Simulation summary

According to hybrid DFT (HSE06), Te3Cl2 (P21/c) has a calculated direct band gap of 1.23 eV and a calculated Eg (with SOC) of 1.01 eV. When Te3Cl2 (P21/c) is measured, the optical gap is 1.3 eV (powder, diffuse reflectance) and the band gap is 1.35 eV (single crystal, electrical conductivity vs temperature).
According to r2SCAN with spin-orbit coupling, tetragonal LaBiO2Se (#107) has a valence-band-edge spin splitting calculated with r²SCAN of 0.000 meV, an αR (VBM, r2SCAN) of 0.00 eV Å, a CBM spin splitting (r2SCAN) of 44 meV, an αR (CBM, r2SCAN) of 0.89 eV Å and a fraction of the CBM spin texture along a single axis (r2SCAN) of 50 %.
At the DFT (r2SCAN) level, monoclinic V3O5(OH) (#8) shows a calculated energy gap of 0.09 eV.
According to DFT (r2SCAN), orthorhombic KSrI3 (#63) has an electronic dielectric permittivity εel (r2SCAN meta-GGA) of 3.25.